## NbTaVN3 in No. 156, pressurized to 6 GPa
DFT-PBEsol results
N(E) within ~0.2 eV of E_F: 0.579 states/eV per atom

## AlLiCu4 in No. 12, +1% uniaxial deformation along [001]
DFT-r2SCAN results
N(E) within ~0.2 eV of E_F: 0.281 states/eV per atom
strain energy per atom: 0.371 meV atom⁻¹
longitudinal stress in uniaxial tension (+) or compression (−): 0.930 GPa